## InIrO6Sc (No. 163), at 300 K
r2SCAN results
wavenumber below which modes carry 50% of the heat in a polycrystal with 100 nm grains: 80 1/cm
wavenumber below which modes carry 90% of the heat in a polycrystal with 100 nm grains: 219 1/cm